Simulation summary

| Crystal | Space group | Functional | Remark | Result |
|---|---|---|---|---|
| Ge3RhSr | I4mm | SevenNet-0 (machine-learned potential) | - | elastic constant C44 12.40 GPa; Poisson's ratio (Hill average) 0.417; longitudinal speed of sound in a polycrystal 3.815 km/s; transverse speed of sound in a polycrystal 1.437 km/s; elastic Debye temperature 176.5 K |
| NiPd5 | P-62m | EAM (force field) | - | elastic constant C44 37.48 GPa; Poisson's ratio (Hill average) 0.377; longitudinal speed of sound in a polycrystal 4.719 km/s; transverse speed of sound in a polycrystal 2.094 km/s; elastic Debye temperature 289.6 K |
| BaK2O4Pt | I-4m2 | MACE-MPA-0 (machine-learned potential) | - | elastic constant C44 8.30 GPa; Poisson's ratio (Hill average) 0.320; longitudinal speed of sound in a polycrystal 3.686 km/s; transverse speed of sound in a polycrystal 1.896 km/s; elastic Debye temperature 239.4 K |
| PdSiTi | P-62m | MACE-MPA-0 (machine-learned potential) | - | elastic constant C44 105.3 GPa; Poisson's ratio (Hill average) 0.303; longitudinal speed of sound in a polycrystal 5.976 km/s; transverse speed of sound in a polycrystal 3.176 km/s; elastic Debye temperature 429.9 K |
| BaCo2Si2 | I4/mmm | SevenNet-l3i5 (machine-learned potential) | - | elastic constant C44 35.97 GPa; Poisson's ratio (Hill average) 0.294; longitudinal speed of sound in a polycrystal 4.576 km/s; transverse speed of sound in a polycrystal 2.473 km/s; elastic Debye temperature 308.5 K |
| Mg2S3Sr | P-3m1 | PET-MAD-S 1.6 (machine-learned potential) | - | elastic constant C44 47.16 GPa; Poisson's ratio (Hill average) 0.244; longitudinal speed of sound in a polycrystal 6.308 km/s; transverse speed of sound in a polycrystal 3.670 km/s; elastic Debye temperature 441.7 K |
| La2OSeF2 | R-3m | SevenNet-l3i5 (machine-learned potential) | - | elastic constant C44 37.17 GPa; Poisson's ratio (Hill average) 0.302; longitudinal speed of sound in a polycrystal 4.833 km/s; transverse speed of sound in a polycrystal 2.575 km/s; elastic Debye temperature 323.1 K |
| Pt4Zn | I4/m | MACE-MPA-0 (machine-learned potential) | - | elastic constant C44 73.09 GPa; Poisson's ratio (Hill average) 0.378; longitudinal speed of sound in a polycrystal 3.942 km/s; transverse speed of sound in a polycrystal 1.746 km/s; elastic Debye temperature 236.5 K |
| ordered HgSn0.5Ge0.5P2 | I-4 | PBEsol | - | elastic constant C44 46.08 GPa; Poisson's ratio (Hill average) 0.290; longitudinal speed of sound in a polycrystal 4.285 km/s; transverse speed of sound in a polycrystal 2.330 km/s; elastic Debye temperature 270.0 K |
| Bi3KMg4 | R-3m | PBEsol | - | elastic constant C44 15.79 GPa; Poisson's ratio (Hill average) 0.248; longitudinal speed of sound in a polycrystal 3.049 km/s; transverse speed of sound in a polycrystal 1.764 km/s; elastic Debye temperature 184.2 K |
| ordered GaP0.8Sb0.2 | I-4m2 | PET-OMAD-S (machine-learned potential) | - | elastic constant C44 50.44 GPa; Poisson's ratio (Hill average) 0.270; Vickers hardness (empirical estimate) 5.839 GPa; longitudinal speed of sound in a polycrystal 5.181 km/s; transverse speed of sound in a polycrystal 2.908 km/s; elastic Debye temperature 346.1 K |
| C2Lu3 | P-3m1 | MACE-MPA-0 (machine-learned potential) | - | elastic constant C44 22.17 GPa; Poisson's ratio (Hill average) 0.307; longitudinal speed of sound in a polycrystal 3.823 km/s; transverse speed of sound in a polycrystal 2.018 km/s; elastic Debye temperature 250.7 K |
| AsCuSnTe | R3m | PET-OMAD-S (machine-learned potential) | - | elastic constant C44 17.38 GPa; Poisson's ratio (Hill average) 0.346; longitudinal speed of sound in a polycrystal 3.682 km/s; transverse speed of sound in a polycrystal 1.786 km/s; elastic Debye temperature 199.8 K |
| ScTe2Tl | R3m | LDA | - | elastic constant C44 26.16 GPa; Poisson's ratio (Hill average) 0.274; longitudinal speed of sound in a polycrystal 3.202 km/s; transverse speed of sound in a polycrystal 1.787 km/s; elastic Debye temperature 191.7 K |
| HfMoNiTi | F-43m | PBEsol | - | elastic constant C44 73.46 GPa; Drude plasma energy (mean over directions) 3.397 eV; resistivity times mean free path, ρλ (mean over directions) 16.89 10⁻¹⁶ Ω m²; Poisson's ratio (Hill average) 0.307; longitudinal speed of sound in a polycrystal 5.198 km/s; transverse speed of sound in a polycrystal 2.743 km/s |
| CuMn4Pd3 | P4/mmm | PET-OMat-S (machine-learned potential) | not the ground state | elastic constant C44 79.49 GPa; Poisson's ratio (Hill average) 0.375 |
| Al2Cu2NiRhTa2 | P-4m2 | PET-OMat-S (machine-learned potential) | - | elastic constant C44 80.27 GPa; Poisson's ratio (Hill average) 0.372; longitudinal speed of sound in a polycrystal 4.870 km/s; transverse speed of sound in a polycrystal 2.197 km/s; elastic Debye temperature 304.5 K |
| Al3Cu3MoNb | P4mm | PET-OMAD-S (machine-learned potential) | - | elastic constant C44 78.62 GPa; Poisson's ratio (Hill average) 0.296; longitudinal speed of sound in a polycrystal 5.867 km/s; transverse speed of sound in a polycrystal 3.160 km/s; elastic Debye temperature 435.4 K |
| BaTiP2O8 | P-3m1 | SevenNet-0+D3(BJ) (machine-learned potential) | - | elastic constant C44 40.55 GPa; Poisson's ratio (Hill average) 0.268; longitudinal speed of sound in a polycrystal 5.917 km/s; transverse speed of sound in a polycrystal 3.333 km/s; elastic Debye temperature 455.4 K |
| Sr2CuZnO4 | P4/mmm | SevenNet-l3i5 (machine-learned potential) | - | elastic constant C44 14.15 GPa; Poisson's ratio (Hill average) 0.303 |
| LaMgAsO | P4/nmm | SevenNet-0 (machine-learned potential) | - | elastic constant C44 32.55 GPa; Poisson's ratio (Hill average) 0.272; longitudinal speed of sound in a polycrystal 4.702 km/s; transverse speed of sound in a polycrystal 2.631 km/s; elastic Debye temperature 320.7 K |
| In2Pd2Sc | P-3m1 | PET-OMAD-S (machine-learned potential) | - | elastic constant C44 36.98 GPa; Poisson's ratio (Hill average) 0.320; longitudinal speed of sound in a polycrystal 4.384 km/s; transverse speed of sound in a polycrystal 2.255 km/s; elastic Debye temperature 279.2 K |
| AuCu2Mg | I4/mmm | MACE-MPA-0 (machine-learned potential) | - | elastic constant C44 60.84 GPa; Poisson's ratio (Hill average) 0.327; longitudinal speed of sound in a polycrystal 4.008 km/s; transverse speed of sound in a polycrystal 2.034 km/s; elastic Debye temperature 276.1 K |
| CuIn3Mg3Ni2 | P-62m | MACE-MPA-0 (machine-learned potential) | - | elastic constant C44 32.62 GPa; Poisson's ratio (Hill average) 0.318; longitudinal speed of sound in a polycrystal 4.091 km/s; transverse speed of sound in a polycrystal 2.113 km/s; elastic Debye temperature 270.5 K |
| ordered Hf0.5Zr1.5PtN | P3m1 | MACE-MPA-0 (machine-learned potential) | - | elastic constant C44 61.27 GPa; Poisson's ratio (Hill average) 0.349; longitudinal speed of sound in a polycrystal 4.472 km/s; transverse speed of sound in a polycrystal 2.154 km/s; elastic Debye temperature 287.4 K |
| Ir2Mg3RhSi3 | P-62m | PET-OMAD-S (machine-learned potential) | - | elastic constant C44 78.78 GPa; Poisson's ratio (Hill average) 0.306; longitudinal speed of sound in a polycrystal 5.471 km/s; transverse speed of sound in a polycrystal 2.891 km/s; elastic Debye temperature 395.1 K |
| BaCu2MgO8V2 | P-3 | PET-OMAD-S (machine-learned potential) | - | elastic constant C44 43.48 GPa; Poisson's ratio (Hill average) 0.333; longitudinal speed of sound in a polycrystal 5.674 km/s; transverse speed of sound in a polycrystal 2.837 km/s; elastic Debye temperature 411.7 K |
| ordered Mg0.75Zn0.25Se0.25Te0.75 | R3m | PET-OMAD-S (machine-learned potential) | - | elastic constant C44 10.60 GPa; Poisson's ratio (Hill average) 0.355; longitudinal speed of sound in a polycrystal 3.714 km/s; transverse speed of sound in a polycrystal 1.760 km/s; elastic Debye temperature 189.5 K |
| CuZn2BS4 | I-4 | SevenNet-l3i5 (machine-learned potential) | - | elastic constant C44 46.15 GPa; highest zone-centre vibration of the computed cell 575.0 cm⁻¹; Poisson's ratio (Hill average) 0.310; longitudinal speed of sound in a polycrystal 5.496 km/s; transverse speed of sound in a polycrystal 2.883 km/s; elastic Debye temperature 372.4 K |
| P2Se3 | P-3m1 | LDA | - | elastic constant C44 12.93 GPa; Poisson's ratio (Hill average) 0.268 |
| HgLiNbPt | F-43m | LDA | - | elastic constant C44 100.7 GPa; Poisson's ratio (Hill average) 0.350; longitudinal speed of sound in a polycrystal 4.348 km/s; transverse speed of sound in a polycrystal 2.091 km/s; elastic Debye temperature 281.6 K |
| Cd8SeTe7 | P-42m | PET-MAD-S 1.6 (machine-learned potential) | - | elastic constant C44 18.19 GPa; Poisson's ratio (Hill average) 0.355; longitudinal speed of sound in a polycrystal 3.128 km/s; transverse speed of sound in a polycrystal 1.484 km/s; elastic Debye temperature 152.8 K |